Calculated properties

| Formula | Symmetry | Theory | Mean bond length between the Cu site and its 4 nearest neighbours [Å] |
|---|---|---|---|
| Cu3AsCl3 | Pm | DFT (r2SCAN) | 2.329 |